DFT results

According to rev-vdW-DF2, atomic O coadsorbed with 11.6 preadsorbed F atoms per nm² on Ir(111) (surface cell area 1.03 nm²) has a d_min(O–Ir), adsorbate O to surface Ir of 2.05 Å.